ordered Sn$_{0.5}$Ge$_{0.5}$Bi$_2$Se$_4$, freestanding sheet
functional: PW91
calculated band gap: 0.46 eV